compound & case & method & remark & result \\
\hline
Ge–Ge oxidation in GeHF$_2$–GeH$_3$ (Ge cluster model) by CH3CO3H(aq) & microsolvated by 3 additional H2O, c(etchant) = 1 mol/L, oxidation in multiple steps & PBE0-D3(BJ)/SMD//B3LYP-D4 & this method missed its lab check & Gibbs free energy of the reactant complex relative to the separated reactants at 25 °C 23.1 kJ/mol; Gibbs free energy of the intermediate (adduct) relative to the separated reactants at 25 °C 44.1 kJ/mol; Gibbs energy of the second transition state relative to the separated reactants (2 Ge-O bonds form, Ge-Ge breaks and O-O breaks, 25 °C) 96.9 kJ/mol; G(product complex) − G(separated reactants) at 25 °C -344.6 kJ/mol \\
OH-terminated amorphous InGaZnO$_4$ (6.9 OH nm⁻²) & C atom (bonded to H, N and C; one of 2 alike) of intact adsorbed pyridine, at a coverage of 0.86/nm² & r²SCAN ΔSCF on r²SCAN+rVV10 geometries & its lab check passed, but had no case like this; one small patch, and a learned potential made the glass; the surface is metastable, as it has a lower form; a bond of the surface opens & C 1s binding energy (referenced to the vacuum level of the adsorbate-free surface, calibrated to one measured line) 290.97 eV \\
a-Si$_3$N$_4$ with 4.3 NH$_2$/nm² and 4.3 NH/nm² & reaction [C5H7O2]* + Ti(NMe2)4 → NMe2* + [C5H7O2]Ti(NMe2)3 (Ti(NMe2)4 = tetrakis(dimethylamido)titanium) at a full inhibitor layer of acetylacetone (enol) (bound by Hacac + NH2* → C5H7O2* + NH3; 3.4 per nm²), less one molecule per cell,, in-plane cell area 1.16 nm², pressure of the gas 10 Pa & transition-state theory on rev-vdW-DF2//r²SCAN+rVV10 & not checked against measurements; from a constrained structure, not a true saddle; its edge-sharing tetrahedra may be unusually reactive; one patch of a glass that a learned potential made; the final products' energy is unknown; the slab has a lower form; with estimated vibrations & log10 of the site-normalized net reaction rate in s⁻¹ at 150 °C, with competing channels neglected -45.1; log10 of the site-normalized net reaction rate in s⁻¹ at 250 °C, with competing channels neglected -37.3; log10 of the site-normalized net reaction rate in s⁻¹ at 350 °C, with competing channels neglected -31.9 \\
Sn-for-O substitution in a freestanding monolayer of SnO & - & r²SCAN+rVV10 + spin-orbit coupling & the same atoms are lower as another defect; such values missed their lab check & (+/0) defect level above the top of the valence band 1.00 eV; (+/0) defect level below the bottom of the conduction band 2.40 eV; ε(+1/0) vs. vacuum -4.86 eV; (0/−) defect level above the top of the valence band 2.11 eV; (0/−) defect level below the bottom of the conduction band 1.30 eV; ε(0/-1) vs. vacuum -3.75 eV \\
Si(111) with a monolayer of H (one on each outermost Si atom) & etch step (*Si)GeF3 + HCl(g) → *SiH + GeClF3(g) (HCl breaking the last Ge-Si back bond), cell area 1.15 nm² & HSE06-D3(BJ)//r²SCAN+rVV10 & its k-points omit Γ, so the gap may be too wide & slab LUMO energy vs. vacuum after reaction, with any gas-phase product removed -3.45 eV \\
Heusler Ni$_2$NbSn & cell and coordinates from the r²SCAN meta-GGA & PBEsol + Boltzmann transport with a constant mean free path & the same calculation in r2SCAN missed its lab check; the lattice has imaginary phonons at 295 K in one or more functionals & weak-field ordinary Hall coefficient at 295 K -3.36 ×10⁻¹⁰ m³/C \\
CH$_3$CH(CH$_3$)N(ads) → CH$_3$C(CH$_3$)N(ads) + H(ads) on Si-terminated CoSi$_2$(111) & - & r²SCAN+rVV10//rev-vdW-DF2 & the same calculation in rev-vdW-DF2 missed its lab check & activation energy from the adsorbed reactant 0.43 eV \\
hydroxylated monoclinic ZrO$_2$(-111) with 4.5 bridging OH nm⁻² & reaction O-H* + MoO2Cl2 → O-MoO2Cl* + HCl at a full inhibitor layer of trimethoxy(propyl)silane (bound by Si(nPr)(OMe)3 + H* → SiC5H13O2* + CH4O; 2.3 per nm²), less one molecule per cell,, surface cell area 1.33 nm² & r²SCAN+rVV10 & an unconfirmed saddle & length of the reacting H–Cl bond in the transition-state structure 1.87 angstrom; length of the reacting Mo–O bond in the transition-state structure 1.92 angstrom; length of the reacting O–H bond in the transition-state structure 1.02 angstrom; length of the reacting Mo–Cl bond in the transition-state structure 3.15 angstrom \\